compound, space group, case, method, remark, result
amorphous In-Ga-Zn oxide (In:Ga:Zn = 2:1:2), -, "O atom (bonded to 3 In and 1 Zn; to 2 In and 1 Zn without the defect; 2.72 Å from the defect) at an O vacancy (charge +2; the missing O was bonded to 3 In; nearest metals In at 2.3 Å, In at 2.4 Å, In at 2.5 Å, Zn at 3.2 Å and In at 3.4 Å)", DFT (r2SCAN), "not checked against measurements; a learned potential made the glass; includes a lasting rearrangement of the glass; without the cell's charged background, about 0.2 eV higher per unit of positive charge; with the core hole its sign may differ", initial-state O 1s binding-energy shift (relative to its element's mean in the defect-free film) -0.08 eV; initial-state O 1s binding-energy shift (relative to the same atom without the defect) 0.22 eV
interstitially incorporated Hf in amorphous Ru80P20, -, "inserted into the largest voids, then relaxed, average over sites", PBEsol on r²SCAN geometries, not checked against measurements; a learned potential made the glass, solution energy (against bulk Hf) -0.88 eV
H/Ru(10-11) penetration TS, -, "1.5 hydrogen atoms nm⁻², on the path linking the energetically preferred shallow (≤ 2.15 Å) and deeper (2.15–4.3 Å) subsurface positions", rev-vdW-DF2, -, height of H above the clean surface's top atoms -2.64 Å; distance from H to the nearest Ru 1.67 Å; Bader charge of H -0.19 e
bare β-Si3N4(10-10), -, "surface N atom (bonded to 3 Si; 2.0 Å below the adsorbate-free surface's top heavy atom; N-Si 1.73 to 1.75 Å) beside intact adsorbed SiMe3(NMe2), coverage 0.76 per nm²", r²SCAN on r²SCAN+rVV10 geometries, a bond of the surface opens, "Bader charge of N (ground state) -2.32 e; Bader charge of N (with the core hole, counting its charge) -1.74 e"
β-gallium sesquioxide, "C2/m, no. 12", "defect pair of Ga-site Fe and Ga-site Zn, charge +2, spin 3, on the Ga site with 4 O at a mean 1.84 Å and the Ga site with 6 O at a mean 2.00 Å, about C1 symmetry, nucleus: Ga with 4 O at 1.82 to 1.87 Å, 6.59 Å from the atom with the most spin", hybrid DFT (HSE06), the ground state is unsure; the isotropic part lacks core polarization, isotropic ⁶⁹Ga hyperfine coupling a -10.9 MHz; axial ⁶⁹Ga hyperfine coupling b (A∥ = a + 2b) 0.18 MHz
Ga-Zn-O in the amorphous phase (Ga:Zn at. ratio 1:1), -, "O atom (of a hydroxyl; neighbours Ga at 1.86 Å (which has 4 O), Zn at 2.02 Å (4 O); H at 0.986 Å; 0.99 Å from the defect) at interstitial H (charge +1; as a hydroxyl; nearest metals Ga at 2.3 Å, Ga at 2.3 Å, Zn at 2.4 Å, Ga at 2.7 Å and Zn at 3.0 Å), smeared by 1 eV, energy axis anchored to the peak position measured for ZnO", r²SCAN with half a core hole, such values missed their lab check; a learned potential made the glass; includes a lasting rearrangement of the glass, onset of the O K-edge absorption (where the cross-section reaches 0.25 Mb) 534.00 eV; centroid of the O K-edge absorption (over 528 to 548 eV) 540.33 eV; peak energy of the O K-edge absorption (1st of 2 peaks) 537.1 eV; peak energy of the O K-edge absorption (2nd of 2 peaks) 539.6 eV
bare α-Al2O3(0001), -, "Ta atom (bonded to 5 F, and to 3 O of the surface) of intact adsorbed TaF5, coverage 0.73 per nm²", r²SCAN ΔSCF on r²SCAN+rVV10 geometries, "its lab check passed, but had no case like this; its calibration, in a metal, may not carry over; less sure, as electrons probably drifted into a level that the hole pulls down; less sure for a transition metal in a compound", "core-level Ta 4f7/2 binding energy (from the vacuum level of the adsorbate-free surface, calibrated to one measured line) 33.33 eV"
trigonal tungsten hemicarbide, "P-31m, no. 162", "vacancy-mediated Mg diffusion, occupying the W lattice site, associated with a missing W atom", RPBE on r²SCAN geometries, not checked against measurements, solute-vacancy binding energy (positive if they attract) 0.06 eV
interstitial hydrogen near the interface between amorphous HfO2 and the underlying amorphous SiO2, -, "4.0 Å inside a-HfO2 from interface 1, coordinated by 1 O (q = +2) or 3 Hf (q = -1), EF = EV of a-HfO2, H2 molecule reference", hybrid DFT (HSE06), one site in one model; not checked against measurements, formation energy (charge +1) -3.17 eV
In-Zn-O in the amorphous phase (In:Zn at. ratio 2:1), -, "O atom (bonded to 3 In; 3.90 Å from the defect) at an O vacancy holding two H (charge 0; as two H on metals; the missing O was bonded to 3 In and 1 Zn; nearest metals In at 2.0 Å, In at 2.1 Å, In at 2.4 Å, Zn at 2.7 Å and In at 3.3 Å)", LAK on r²SCAN geometries, such values missed their lab check; a learned potential made the glass, quadrupole coupling C_Q of ¹⁷O 3.29 MHz
amorphous indium gallium zinc oxide with an atomic ratio of In:Ga:Zn = 1:3:6, -, "O atom (bonded to 1 In, 1 Ga and 2 Zn at 1.85 to 2.21 Å), defect-free, melt-quenched sample 8", HSE06 on r²SCAN geometries, such values missed their lab check; a learned potential made the glass, quadrupole coupling C_Q of ¹⁷O 2.53 MHz
amorphous indium gallium zinc oxide with an atomic ratio of In:Ga:Zn = 3:1:1, -, "O atom (neighbours Ga at 1.82 Å (which has 4 O), Ga at 2.04 Å (6 O), In at 2.17 Å (4 O); 4.14 Å from the defect) at an O vacancy holding one H (charge 0; as H on metal; the missing O was bonded to 2 In and 2 Zn; nearest metals Zn at 1.9 Å, In at 2.3 Å, In at 2.3 Å, Zn at 2.5 Å and Zn at 3.1 Å)", LAK on r²SCAN geometries, a learned potential made the glass; it may ionize in a larger cell; this form is never the stable one in HSE06, net s spin on the atom (in its PAW sphere) 0.009 electrons; net p spin on the atom (in its PAW sphere) 0.058 electrons
amorphous In-Ga-Zn oxide (In:Ga:Zn = 2:3:1), -, "Zn atom (bonded to 5 O; 2.94 Å from the defect) at an O vacancy (charge 0; the missing O was bonded to 2 In and 2 Ga; nearest metals Ga at 1.6 Å, In at 1.8 Å, In at 2.5 Å, Ga at 2.8 Å and Zn at 2.9 Å)", HSE06 on r²SCAN geometries, such values missed their lab check; a learned potential made the glass, quadrupole coupling C_Q of ⁶⁷Zn -7.9 MHz
"initially bare rutile GeO2(110), after adsorbing 3.7 HCl per nm²", -, "removal of one surface atom as GeCl4(g), 1.07 nm² cell", rev-vdW-DF2//r²SCAN+rVV10, not checked against measurements; an upper bound; sensitive to the slab's thickness, "removal energy (at the easiest site found, with any ligands taken from the surface) 4.16 eV"
gas-phase dissociative electron attachment e⁻ + PMe2(tBu) → PMe(tBu) + CH3⁻, -, -, ωB97M-V//ωB97X-D3(BJ), not checked against measurements, thermochemical threshold energy at 0 K 3.11 eV
amorphous gallium zinc oxide (1:5 Ga:Zn) with one O replaced by F, -, -, DFT (r2SCAN), a learned potential made the glass; not checked against measurements, "standard deviation over sites of the reaction energy of filling the O vacancy (from ½F2, charge 0 when empty and +1 when filled, Fermi level at the conduction band minimum) 0.33 eV"